Simulation summary

Compound  System  Theory  Kinetic energy of the SiF along the normal (at 90.76 fs) [eV]
α-cristobalite SiO₂(101) slab bearing 4.9 fluorine atoms per square nanometer  recoil ejection of SiF from the surface, kick 50° from the outward normal at a random open azimuth to the group SiF as a whole, which has 3 Si-O bonds to the surface and whose Si lies 1.45 Å below the highest atom, 1.63 nm² cell at 0 K, one trajectory after a recoil of 29.55 eV  r2SCAN molecular dynamics  1.44